First-principles data

According to HSE06, CaCu4Zn2 (space group I4/mmm) has a mean atomic volume of 15.4 Å^3/atom.

According to r2SCAN, NaIrTe2 (space group P63/mmc) has a mean atomic volume of 26.1 Å^3/atom.

At the r2SCAN level, Cs2PoI6 (space group I4/m) (+3% biaxial strain in the (001) plane) (remark: without LO-TO splitting) shows a maximum zone-center phonon frequency (no LO-TO splitting) of 137 cm⁻¹.

According to SevenNet-0 (machine-learned potential), HfFe5 (space group Cmmm) (remark: doubtful: it relaxed to a cell whose proportions differ from the given one's by over 8%) has a compression modulus of 133 GPa.

At the LDA level, TiCoAgCu (space group P4mm) (at 4 GPa) shows a calculated E_gap of 0.00 eV.

At the PBEsol level, LiScSnPbO6 (space group R3) shows a formation enthalpy of -1.98 eV atom⁻¹.

At the LDA (VWN) level, SrAu2 (space group Fd-3m) shows an average DOS within approximately ±0.2 eV of the Fermi level of 0.670 states/eV per atom.

According to r2SCAN, Co4Ni4AsP3 (space group I4mm) (at 2.5 GPa) has a change in cell volume of -1.186 %.

According to r2SCAN+rVV10, Al2InP3 (space group P6322) (-1.2% biaxial strain in the (10-10) plane) has a calculated E_gap of 0.00 eV.

At the HSE06 level, Na2MnSnS4 (space group I-4) (remark: doubtful: it relaxed to a cell whose proportions differ from the given one's by over 8%) shows a harmonic average of the effective mass of holes over crystal directions of 1.255 mₑ and a maximum spin magnetic moment on a single atom of 4.462 μB.

At the PBEsol+D3 level, AgCu2AsTe4 (space group I-42m) shows an average DOS within approximately ±0.2 eV of the Fermi level of 0.290 states/eV per atom.

According to MACE-MPA-0+D3(BJ) (machine-learned potential), barium metaniobate (BaNb2O6) (space group C2/m) has a formation enthalpy of -2.92 eV atom⁻¹.

At the PBEsol level, LaAg2Pt3 (space group Cmmm) shows a softest optical mode frequency at q = 0 (negative if unstable) of 38.89 cm⁻¹, an electron-phonon mass enhancement parameter λ of 0.322 and an electronic mean free path at T = 300 K of 9.459 nm.

According to r2SCAN, ordered Sn0.25Ge0.75 (space group R3m) (-0.5% biaxial strain in the (0001) plane) has an out-of-plane strain normal to (0001) of 0.201 %.

At the r2SCAN level, Sc2InAlN4 (space group P3m1) (at 4 GPa) (remark: doubtful: the cell's symmetry or starting geometry may have kept it from a lower structure) shows a softest optical mode frequency at q = 0 (negative if unstable) of 86.56 cm⁻¹, a Tr(κL)/3 at 300 K of 36.02 W/m·K, a lattice contribution to the thermal conductivity normal to the c axis at 300 K of 43.10 W/m·K, a c-axis κ_lat at 300 K of 21.87 W/m·K and a mean κ_lat of the monoisotopic crystal at T = 300 K of 36.08 W/m·K.

According to PBEsol+D3(BJ), GaAl5N4P2 (space group P3m1) (remark: doubtful: it includes the strain energy of another functional's geometry) has a formation enthalpy of -0.95 eV atom⁻¹.

According to LDA, Nb6AlSn (space group Pm-3) has an average DOS within approximately ±0.2 eV of the Fermi level of 1.381 states/eV per atom.

At the vdW-DF3-opt1 level, ZrGaAl2 (space group I4/mmm) (at 5 GPa) shows a mean atomic volume of 16.6 Å^3/atom.

At the PBEsol level, Rb2AuBr (space group R-3m) shows a softest optical mode frequency at q = 0 (negative if unstable) of 47.36 cm⁻¹, a mean electronic dielectric constant ε∞ of 3.183, a mean long-wavelength refractive index of 1.784 and a refractive index difference ne − no of -0.036.

At the PBEsol level, K2Y2Se3S (space group Cm) (remark: doubtful: it relaxed to a cell whose proportions differ from the given one's by over 8%) shows a formation enthalpy of -1.78 eV atom⁻¹.

At the HISS level, Cu2AuIn (space group P4/mmm) shows a Debye temperature from elastic constants of 253.3 K.

At the r2SCAN+D3(BJ)-ATM level, 2H-TaSe2 (space group P63/mmc) shows an average DOS within approximately ±0.2 eV of the Fermi level of 0.783 states/eV per atom.

According to HSE06, Mg2TiO4 (space group Imma) has a mass per unit volume of 3.566 g/cc, an average distance from each atom to its closest neighbor of 1.896 Å, a lattice parameter a of 5.874 Å, a lattice constant b of 12.04 Å, a unit-cell parameter c of 8.453 Å and an average nearest-neighbor distance at the 4-coordinate Ti site of 1.822 Å. When Mg2TiO4 (Fd-3m) is measured, the density is 3.53 g/cm³ (298 K).

According to HSE06, Sc3Rh2 (space group P-3m1) (on the lattice of Sc3Pt2) has an average DOS within approximately ±0.2 eV of the Fermi level of 0.630 states/eV per atom.

At the MACE-MPA-0 (machine-learned potential) level, EuSb2O4I (space group P4/mmm) (remark: without LO-TO splitting) shows a maximum zone-center phonon frequency (no LO-TO splitting) of 470 cm⁻¹.

According to r2SCAN, c-boron nitride (+1.5% shear strain between [110] and [001]) has an E_strain of 1.929 meV atom⁻¹ and a shear stress σs of 7.010 GPa.

At the LDA level, ZrMoN (space group P31m) (remark: doubtful: it includes the strain energy of another functional's geometry) shows a formation enthalpy of -1.12 eV atom⁻¹.

At the LDA level, Nb6IrRh (space group Pm-3) shows a formation enthalpy of -0.35 eV atom⁻¹.

According to vdW-DF3-opt2, LiSb3O4Cl2 (space group Amm2) (+1% biaxial strain in the (100) plane) has a mean atomic volume of 16.8 Å^3/atom.

At the r2SCAN+D4 level, Sr2AgAuO4 (space group C2/m) (remark: doubtful) shows an ε(0) of 16.1.

According to r2SCAN, Sc2HfVO (space group P4/mmm) (remark: not the ground state) has a mass per unit volume of 6.563 g/cc, an average distance from each atom to its closest neighbor of 2.360 Å and an average nearest-neighbor distance at the 12-coordinate V site of 3.109 Å.

According to PBEsol, CsRb2InBr3Cl (space group Pm) (+1.6% biaxial strain in the (001) plane, other dimensions held) (remark: without LO-TO splitting) has a maximum zone-center phonon frequency (no LO-TO splitting) of 127 cm⁻¹.